HSE06 ΔSCF on r2SCAN+rVV10 geometries predicts that an O atom (bonded to O and 2 Hf of the surface) of adsorbed atomic O on bare monoclinic HfO2(001) (coverage 0.95 per nm²) (remark: its lab check passed, but had no case like this; the surface is metastable, as it has a lower form; less sure, as electrons probably drifted into a level that the hole pulls down) has an O 1s core-level binding energy (CLBE, from the surface's pre-adsorption vacuum level, aligned to one measured peak) of 537.92 eV and an O 1s CLS relative to the substrate component of 1.87 eV. PBEsol ΔSCF on r2SCAN+rVV10 geometries gives a surface O atom (bonded to 3 Al, and to Co of the adsorbate; 0.1 Å below the adsorbate-free surface's top heavy atom) beside the adsorbed product of the step CCTBA → CO* + C11H10Co2O5* (CCTBA dissociates at its Co-C bond) on pristine α-Al2O3(0001) (coverage 0.73 per nm²) (remark: its lab check passed, but had no case like this; the product may have lower forms) an O 1s core-level binding energy (CLBE, from the surface's pre-adsorption vacuum level, aligned to one measured peak) of 535.40 eV and an O 1s CLS relative to the substrate component of -0.07 eV. HSE06 ΔSCF on r2SCAN+rVV10 geometries gives a surface O atom (bonded to H and Si, and to Ga of the adsorbate; donating an H bond to O; 0.1 Å below the adsorbate-free surface's top heavy atom) beside the adsorbed product of the step O-GaCl2* + H → O-GaCl* + HCl (earlier: GaCl3 monomer binds at O-H and loses Cl as HCl) on OH-terminated α-cristobalite SiO2(101) bearing 4.9 single Si–OH groups per square nanometer (coverage 0.61 per nm²) (remark: its lab check passed, but had no case like this; the product may have lower forms) an O 1s core-level binding energy (CLBE, from the surface's pre-adsorption vacuum level, aligned to one measured peak) of 539.43 eV and an O 1s CLS relative to the substrate component of 1.48 eV.